- tetragonal Fe5BGe2 in I4/mcm, +3% biaxial (100) strain at constant perpendicular cell length: PBEsol density of states within about 0.4 eV of the Fermi energy 0.876 states/eV per atom, spin polarization near the Fermi level -60.22 %, largest local spin magnetic moment μ_spin 2.071 μB, direction-averaged in-plane stress σip (positive for tension) 10.26 GPa